First-principles data

Q: What does RPBE give for oxygen vacancy near the interface of silicon (001) with Si$_4$O$_5$N$_2$ (1.9 Å into the amorphous Si4O5N2 from interface 1, total charge 0, reaction: Si-Si + H2 → Si-H + H-Si) (remark: one path at one site in one model; not checked against measurements)?
A: The initial-state energy on the reaction path, measured from the bare neutral site and isolated H$_2$ is 0.74 eV, the E$_{TS}$ − E(site⁰) − E(H$_2$, gas) is 2.46 eV and the formation energy of the final state from the neutral site and gas-phase H$_2$ is 0.40 eV.

Task: estimate the B2GP-PLYP-D3(BJ)//ωB97X-D3(BJ) result for gaseous Si(OEt)2 (name: diethoxosilicon) (remark: not checked against measurements).
Answer: vertical ionization energy 8.93 eV and adiabatic ionisation potential (AIP) 8.22 eV

Task: estimate the transition-state theory on r2SCAN+rVV10 result for the etch step CH2F2(g) → CH2F (on 1 O) + F (on 1 Al) (CH2F2 breaking its C-F bond) on adsorbate-free (0001) surface of alpha-phase Al$_2$O$_3$ (simulation box with 1.37 nm² in-plane area) (remark: not checked against measurements).
Answer: log10 reaction rate (s⁻¹ per free site, from gas, 1 Torr, 250 °C) 2.5, log10 reaction rate (s⁻¹ per free site, from gas, 1 Torr, 600 °C) 2.1, common logarithm of the rate coefficient in s⁻¹ for crossing the barrier from the adsorbed state at 25 °C -0.4, common logarithm of the rate coefficient in s⁻¹ for crossing the barrier from the adsorbed state at 250 °C 4.9 and common logarithm of the rate coefficient in s⁻¹ for crossing the barrier from the adsorbed state at 600 °C 7.8

Task: estimate the r2SCAN result for a F-for-As substitution in cubic AsB in F-43m (neutral charge state, relaxed off-site F configuration).
Answer: minimum principal value of the onsite force-constant tensor Φ$_{ii}$ of the fluorine atom 2.9 eV/Å², intermediate principal on-site spring constant k$_{mid}$ of fluorine 2.9 eV/Å² and on-site IFC of F (stiffest axis) 24.1 eV/Å²

Task: estimate the r2SCAN-D4//PBE0-D3(BJ) result for the gas-phase reaction W(NtBu)2(OMe)2 → W(NtBu)2(OMe) + OMe (remark: not checked against measurements).
Answer: bond dissociation energy at 298 K (as an enthalpy) 407.2 kJ/mol

Q: What does ωB97M-V/C-PCM//B3LYP-D4 give for the aqueous cleavage of the Si-N bond of Si(OH)3-N(SiH3)2 (a cluster model of silicon nitride) by NH2OH (by its O) (3 further explicit waters, etchant at 1 mol/L, associative path) (remark: this method missed its lab check; the change with temperature is unreliable; ωB97M-V's Si-N barriers are far below those from measured etch rates)?
A: The log10 of the Eyring rate constant per bond (s⁻¹) at 80 °C and 1 M etchant is -1.5.

Q: What does HSE06 on r2SCAN geometries give for a Zn atom (bonded to 3 O and 1 H; to 4 O without the defect; 1.71 Å from the defect) at interstitial H (charge -1; as H on metal; nearest metals Zn at 1.6 Å, Zn at 1.7 Å, Zn at 2.4 Å, Zn at 2.6 Å and Zn at 3.1 Å) in amorphous In-Zn oxide (In:Zn = 1:5) (remark: such values missed their lab check; a learned potential made the glass; usually not the lowest form at this charge)?
A: The electric quadrupole interaction constant C_Q(⁶⁷Zn) is 35.1 MHz.

Task: estimate the r2SCAN result for Ti in P6$_3$/mmc ([2-1-10] tensile deformation with full transverse and shear relaxation) (remark: in r2SCAN the structure is unstable, or nearly so, even before it's strained; sensitive to the electronic smearing).
Answer: tensile Cauchy stress σ at a strain of 1% 1.33 GPa, tensile Cauchy stress σ at a strain of 2.5% 3.10 GPa, tensile Cauchy stress σ at a strain of 5% 4.89 GPa, tensile Cauchy stress σ at a strain of 6.2% 5.09 GPa and tensile Cauchy stress σ at a strain of 7.5% 4.95 GPa

Task: estimate the ωB97M-V/C-PCM//B3LYP-D4 result for the aqueous Si-Si bond oxidation reaction SiH$_2$(OH)-SiH$_3$ + H$_2$O$_2$ (cluster model of silicon) (3 more waters included explicitly, 1 mol dm⁻³ etchant, oxidation proceeds stepwise) (remark: this method missed its lab check).
Answer: ΔG of the reactant complex vs. separated reactants (25 °C) 23.4 kJ/mol, Gibbs free energy of the first transition state (Si-O bond formation and 2 H transfers) relative to the separated reactants at 25 °C 81.2 kJ/mol, relative free energy ΔG of the adduct IM1 at 25 °C (separated reactants taken as zero) 78.0 kJ/mol, ΔG(separated reactants → TS2) at 25 °C with 2 H transfers in TS2 80.8 kJ/mol, relative free energy at 25 °C of the adduct formed as the second intermediate, with the sum of the isolated reactants set to zero 32.7 kJ/mol and Gibbs energy of the third transition state relative to the separated reactants (Si-O forms, Si-Si breaks, O-O breaks and H transfer, 25 °C) 86.1 kJ/mol

Q: What does transition-state theory on r2SCAN+rVV10 give for the reaction O-H* + Ru(EtCp)2 → O-Ru(EtCp)* + EtCpH (Ru(EtCp)2 = bis(ethylcyclopentadienyl)ruthenium) at a full inhibitor layer of ethanol (bound by EtOH + OH* → C2H5O* + H2O; 4.5 per nm²), less one molecule per cell, on monoclinic ZrO$_2$(-111), hydroxylated (4.5 bridging OH per nm²) (1.33 nm² periodic slab, gas held at 10 Pa) (remark: not checked against measurements; with estimated vibrations)?
A: The log10 of the first-order rate constant for desorption of the gaseous product in s⁻¹ at 250 °C is 10.7 and the log10 of the reactive sticking coefficient at 250 °C is -20.3.

Q: What does HSE06 (relaxed in HSE06) give for substitutional N at the O site in amorphous Ga$_2$O$_3$ (O site, originally CN = 3 with r(O–Ga) = 1.85, 1.85, 1.96 Å) (remark: a learned potential made the glass; not checked against measurements, and a related check on crystals missed; the RPA puts such levels lower in energy; one site in one model)?
A: The (+/−) CTL below the CBM is 1.39 eV.

Q: What does PBE0-D3(BJ) give for the gas-phase reaction LaCp2F → LaCp2 + F?
A: The La-F internuclear distance to the outgoing ligand in the undissociated reactant is 2.117 Å, the total Wiberg-Mayer bond order to the leaving ligand is 0.86, the relaxed stretching force constant of the bond being broken is 232 N/m, the q$_{Bader}$(leaving ligand) in the reactant is -0.77 e and the D$_e$ to unrelaxed fragments is 642 kJ/mol.